r²SCAN+U shifted to the HSE06 gap gives O4 Ta1 Ti1 (Pc, monoclinic) a computed onset above band gap of 0.23 eV, an onset of direct absorption at 10 per μm of 2.76 eV, a direct absorption at 589 nm of 0.00 per μm and an efficiency of an ideal solar cell 0.5 μm thick by direct absorption of 11.2 %. r²SCAN shifted to the HSE06 gap predicts that Ag3 O12 P3 Tl2 (C2/c, monoclinic) has a computed onset above band gap of 0.94 eV, an onset of direct absorption at 10 per μm of 5.05 eV, a direct absorption at 589 nm of 0.00 per μm and an efficiency of an ideal solar cell 0.5 μm thick by direct absorption of 6.3 %. r²SCAN shifted to the HSE06 gap gives CuNbO3 (Pnma) a computed onset above band gap of 0.05 eV, an onset of direct absorption at 10 per μm of 1.59 eV, a direct absorption at 589 nm of 24 per μm and an efficiency of an ideal solar cell 0.5 μm thick by direct absorption of 30.9 %. r²SCAN+rVV10 shifted to the HSE06 gap gives K2Tb2ZrSe6 (C2/m) (remark: 4f levels left out) a computed onset above band gap of 0.66 eV, an onset of direct absorption at 10 per μm of 2.92 eV, a direct absorption at 589 nm of 0.00 per μm and an efficiency of an ideal solar cell 0.5 μm thick by direct absorption of 5.4 %.